Simulation summary

| Compound | Space group | Method | Remark | Net magnetic moment [μB/atom] |
|---|---|---|---|---|
| MnAuCsTe2 | Cmme | r2SCAN+rVV10 | not the ground state | 1.00 |